Computed values

BEEF-vdW on rev-vdW-DF2 geometries predicts that an ordered monolayer of the carboxylic acid C13H23F3O2 (R-COOH → RCOO* + ½ H2, R = 12,12,12-trifluorododecyl) on bare Ag(111) (4.63 molecules per nm², 1 per cell) (remark: this kind of calculation missed its lab check; such changes were mostly too negative) has a change in work function on coating of 1.34 eV.
rev-vdW-DF2 gives an ordered monolayer of the carboxylic acid C3H6O2 (R-COOH → RCOO* + ½ H2, R = ethyl) on clean Ta(110) (coverage 5.21 molecules nm⁻², 2 per surface cell) (remark: this kind of calculation missed its lab check; such changes were mostly too negative; a carboxylate has bent over, and binds through its carbon too) a change in work function on coating of -1.30 eV.
BEEF-vdW on rev-vdW-DF2 geometries predicts that an ordered monolayer of the carboxylic acid C13H26O2 (R-COOH → RCOO* + H*, R = dodecyl, H* on a surface anion) on bare ZnO(10-10) in the wurtzite structure (coverage 4.47 molecules nm⁻², 3 per surface cell) (remark: this kind of calculation missed its lab check; such changes were mostly too negative) has a change in work function on coating (the step in the vacuum level, with no band bending) of -0.43 eV.
optB88-vdW on rev-vdW-DF2 geometries predicts that an ordered monolayer of the alcohol C18H38O (R-OH → RO* + ½ H2, R = octadecyl) on bare TiN(100) (3.2 molecules per nm², 2 per cell) (remark: this kind of calculation missed its lab check; such changes were mostly too negative; noisy by about 0.05 eV) has a change in work function on coating of 0.23 eV.
BEEF-vdW on rev-vdW-DF2 geometries predicts that an ordered monolayer of the alcohol C8H18O (R-OH → RO* + H*, R = octyl, H* on a surface anion) on bare RuO2(110) surface (coverage 2.55 molecules nm⁻², 1 per surface cell) (remark: this kind of calculation missed its lab check; r2SCAN+rVV10's magnetism here may be an artefact; such changes were mostly too negative; without spin, though the layer may be magnetic) has a change in work function on coating of -0.83 eV.
BEEF-vdW on rev-vdW-DF2 geometries predicts that an ordered monolayer of the phosphonic acid C7H9O3P (R-PO(OH)2 → RPO3H* + H*, R = benzyl, H* on a surface anion) on bare AlN(10-10) surface (coverage 4.32 molecules nm⁻², 2 per surface cell) (remark: this kind of calculation missed its lab check; such changes were mostly too negative; protons moved, so the layer isn't quite the equation's product; the molecules pull a cation off the surface, and may etch it) has a change in work function on coating (the step in the vacuum level, with no band bending) of 0.37 eV.
optB88-vdW on rev-vdW-DF2 geometries gives an ordered monolayer of the alkene C20H40 (Ge-H* + R-CH=CH2 → Ge-CH2CH2R*, R = octadecyl) on Ge(111), with one H on each top Ge atom (4.81 molecules per nm², 2 per cell) (remark: this kind of calculation missed its lab check; such changes were mostly too negative) a change in work function on coating (the step in the vacuum level, with no band bending) of -0.91 eV.
rev-vdW-DF2 gives an ordered monolayer of the carboxylic acid C11H5F17O2 (R-COOH → RCOO* + ½ H2, R = 1H,1H,2H,2H-perfluorodecyl) on clean Ir(111) (coverage 2.24 molecules nm⁻², 1 per surface cell) (remark: this kind of calculation missed its lab check; such changes were mostly too negative) a change in work function on coating of -1.04 eV.
optB88-vdW on rev-vdW-DF2 geometries predicts that an ordered monolayer of the thiol C4H10S (R-SH → RS* + H*, R = butyl, H* on a surface anion) on bare GaN(10-10) surface (coverage 4.06 molecules nm⁻², 2 per surface cell) (remark: this kind of calculation missed its lab check; such changes were mostly too negative) has a change in work function on coating (the step in the vacuum level, with no band bending) of -0.86 eV.
r²SCAN+rVV10 on rev-vdW-DF2 geometries gives an ordered monolayer of the sulfonic acid C6H6O3S (R-SO3H → RSO3* + H*, R = phenyl, H* on a surface anion) on bare rutile TiO2(110) (2.61 molecules per nm², 1 per cell) (remark: this kind of calculation missed its lab check; sensitive to the slab's thickness; such changes were mostly too negative) a change in work function on coating (the step in the vacuum level, with no band bending) of -1.19 eV.
optB88-vdW on rev-vdW-DF2 geometries gives an ordered monolayer of the amine C6H7N (R-NH2 → RNH2*, R = phenyl) on clean Al(111) (coverage 4.84 molecules nm⁻², 2 per surface cell) (remark: this kind of calculation missed its lab check; such changes were mostly too negative; noisy by about 0.05 eV; a thicker slab binds a little more weakly; not every molecule is bonded to the surface) a change in work function on coating of -1.52 eV.
optB88-vdW on rev-vdW-DF2 geometries gives an ordered monolayer of the amine C8H19N (R-NH2 → RNH2*, R = octyl) on bare NiAl(110) surface (coverage 4.33 molecules nm⁻², 1 per surface cell) (remark: this kind of calculation missed its lab check; such changes were mostly too negative; noisy by about 0.05 eV) a change in work function on coating of -2.92 eV.